First-principles data

CdSe4Zn3 in Amm2, Te(Se) center (next to 2 Cd and 2 Zn), 1 in 16 by WC (remark: doubtful: it includes the strain energy of another functional's geometry) → substitution energy 0.76 eV
C8Si5W3 in Pm, Ge(C) center (site 7 of 8), 1 in 16 by r2SCAN → substitution energy 1.81 eV
Cl6CsMgTl in P312 by r2SCAN+SOC (remark: doubtful: it includes the strain energy of another functional's geometry) → E_f -1.64 eV per atom
BN (boron nitride) in F-43m, Co(B) center, 6.25% Co by TASK → calculated largest gap near E_F 2.634 eV, calculated ε(lowest unoccupied) − ε(highest occupied) 0.000 eV; vs observed: undoped BN (zincblende, F-43m): band gap = 6.4 eV (300 K)
Ir2Mn3Se8 in C2/m by HSE06 (remark: not the ground state) → net magnetic moment μ 0.85 μ_B/atom
AuNb2 in P4/nmm, (1 0 0) surface, 8.4 Å film by HSE06 → calculated band gap 0.00 eV
SeTeTi6 in Pm-3 by PBEsol → E_f -0.43 eV per atom
PtS6SnTi in R3, sheet, 4 layers by r2SCAN+D3(BJ) → conduction-band effective mass 0.99 m_0
MoPt4W in Pmmn by r2SCAN → density of states N(E) averaged over approximately E_F ± 0.4 eV 0.533 states/eV per atom
Ca4LaSe5, (001) film, about 15 Å thick ({100} on the underlying cubic axes) by PBEsol → a 4.175 angstrom, average nearest-neighbor distance 2.911 angstrom, thickness d from the bottommost to the topmost atom 11.94 angstrom
Cd2S3TeZn2 in R3m, (11-20) surface, 8.1 Å film by r2SCAN → calculated E_g (direct) 2.017 eV
B4InSb5 in Cm, In(Sb)^{0} center (next to 3 B), 30-atom cell by PBEsol → mean outward NN displacement Δr around the defect 0.068 angstrom, greatest distance moved by any host atom 0.246 angstrom